| compound | space group | system | theory | remark | ΔE_f [eV] |
|---|---|---|---|---|---|
| Ba3Zn4Ga2 | C2/m | neutral Ga vacancy, 27-atom simulation cell, with respect to the elemental phases | r²SCAN+SOC | doubtful: it includes the strain energy of another functional's geometry | 1.0 |
| La3Ag2Al7 | R-3m | neutral La vacancy (20-fold site), 48-atom simulation cell, with respect to the elemental phases | MS1 | doubtful: it includes the strain energy of another functional's geometry | 3.5 |
| HfFe4Pt | F-43m | neutral Pt vacancy, 24-atom cell, from the pure elements | LDA | doubtful: it includes the strain energy of another functional's geometry | 4.1 |
| Al7As6Sb | R3m | neutral H in an interstitial position, 42-atom simulation cell, with respect to the elemental phases | HSE06 | doubtful: it includes the strain energy of another functional's geometry | 1.8 |
| Cs2ZnS2 | Ibam | neutral O in an interstitial position, 30-atom simulation cell, with respect to the elemental phases | PBEsol | - | -1.1 |
| Mg2IrCu3 | R-3m | neutral Ir-on-Cu antisite defect, 24-atom simulation cell, with respect to the elemental phases | LDA | - | 0.3 |
| MgTi2Pt2 | P4/mbm | neutral Mg-on-Ti antisite, 30-atom cell, from the pure elements | HSE06 | doubtful: it includes the strain energy of another functional's geometry | 0.5 |
| TaWMo4P6 | P1 | neutral P vacancy (site 1 of 2), 36-atom simulation cell, with respect to the elemental phases | HSE06 | doubtful: it includes the strain energy of another functional's geometry | 3.7 |
| Sr2Rh3PdGe4 | P-4m2 | neutral Rh vacancy (5-fold site), 30-atom simulation cell, with respect to the elemental phases | r²SCAN+SOC | doubtful: it includes the strain energy of another functional's geometry | 1.5 |
| Ca5Bi3O12 | P-62m | neutral Bi vacancy, 40-atom cell, from the pure elements | LDA | doubtful: it includes the strain energy of another functional's geometry | 7.5 |
| NbCr2Pd9 | P4/mmm | neutral Pd-on-Nb antisite, 48-atom cell, from the pure elements | PBEsol | - | 1.8 |
| Ag7Cu2 | R-3 | neutral Cu self-interstitial, 36-atom host supercell, Cu-rich regime | r²SCAN+D3(BJ)-ATM | - | 1.5 |
| ordered W0.5Mo0.5Rh | Pmm2 | neutral Mo vacancy, 32-atom simulation cell, with respect to the elemental phases | r²SCAN+SOC | doubtful: it includes the strain energy of another functional's geometry | 2.7 |
| NbCr | Pm-3m | neutral Cr vacancy, 32-atom host supercell, Cr-rich regime | r²SCAN+rVV10 | - | 1.8 |
| MgCuSi | P31m | neutral Si vacancy (next to 6 Cu and 3 Mg), 27-atom simulation cell, with respect to the elemental phases | LDA | doubtful: it includes the strain energy of another functional's geometry | 0.2 |
| MgYSc4Se8 | R3m | neutral Mg-on-Se antisite defect (next to 1 Mg and 3 Sc), 28-atom simulation cell, with respect to the elemental phases | HSE06 | doubtful: it includes the strain energy of another functional's geometry | 5.1 |